Ag/Ag(100) at 330 K and 2 ML/s
functional: PBE hop and exchange barriers with kinetic Monte Carlo
fraction of atoms incorporated into the seed layer by exchange: 0.0 %

Cr³⁺ in Cs2KScF6 at P = 7 GPa
functional: VASP and PySCF (embedded CASSCF)
energy of the ²E state: 2.444 eV
⁴A_2g → ⁴T_2g absorption peak: 1.890 eV
Stokes shift of the ⁴T_2 state: 0.300 eV
emission energy: 1.591 eV

BaLa3PbBi (No. 129)
functional: PBE
density ρ: 7.11 g cm⁻³
ΔE vs. competing phases: 44 meV atom⁻¹
cohesive energy per atom: 3.95 eV per atom
density of states at the Fermi level: 1.00 per eV per atom

fourfold vacancy beside Sc in HfO2 at Δμ(O) = −1 eV
functional: VASP (PBEsol, Makov-Payne)
lattice relaxation energy for the first electron: 1.07 eV
U value of the defect: 0.408 eV

ReO3-type aluminium fluoride(211) surface
functional: r²SCAN+rVV10
specific surface energy: 1.13 J/m2

Na2CrTiN4 (No. 82), ion: Na, by: vacancy, directions: 3
functional: r²SCAN (on a learned potential's structures, which DFT didn't relax again where its forces were small, with any size correction from that potential's own relaxations)
migration barrier Em for 3D Na diffusion by the vacancy mechanism: 0.29 eV

LiMgCl3 (No. 156)
functional: r²SCAN+rVV10
formation energy per atom: -2.12 eV per atom

CrMoO6 (C2)
functional: HSE06
computed min. direct gap: 3.59 eV

Zn2BeS3 (No. 44)
functional: r²SCAN+rVV10
formation energy per atom: -1.04 eV per atom

RbCu2I3 (No. 63)
functional: r²SCAN+rVV10
formation energy per atom: -0.69 eV per atom

Cu3PaTe4 (No. 215)
functional: r²SCAN+rVV10
formation energy per atom: -0.25 eV per atom

monocalcium aluminate (CaAl2O4) (No. 11)
functional: DD-r²SCANH
DD-r²SCANH direct–fundamental gap difference Eg,dir − Eg: 0.00 eV